When Sc8Te7Se5 (P1) is calculated with LDA (remark: doubtful: it includes the strain energy of another functional's geometry), the energy of mixing from Sc2Te3 and Sc2Se3 in the Fddd structure is 20.92 meV/atom.